Task: estimate the r²SCAN+rVV10 result for a substrate-free ZrO2 film 6 cation layers thick, cut parallel to the (111) plane of the monoclinic P21/c crystal (bare surfaces, 1 Si at Zr sites per 49 Å² cell, dopants in the surface cation layer) (remark: not checked against measurements).
Answer: solution energy (taking up α-cristobalite and giving off monoclinic ZrO2) 0.409 eV per Si and change on doping in the vacuum-level step (face near the dopants minus far face) 0.33 eV

Q: What does r2SCAN give for the Si monovacancy on the mixed Mo–Si termination of C11b MoSi2(110) (surface reconstruction not considered) (remark: not checked against measurements; this ideal face wouldn't be stable in equilibrium)?
A: The Vineyard attempt frequency (along [-110]) is 4.1 THz and the magnitude of the saddle's imaginary frequency (along [-110]) is 1.1 THz.